## a bilayer of BiTeCl (Te-Bi-Cl from the bottom) on BiTeCl (Cl-Bi-Te from the bottom) midway between AcB CbA and AcB AcB stacking, sites lettered from the bottom, anions in capitals
r²SCAN+rVV10 results
remark: not checked against measurements
energy relative to AcB CbA stacking: 15.50 meV per unit cell
interlayer gap Δz between the interfacial atomic planes: 3.482 Å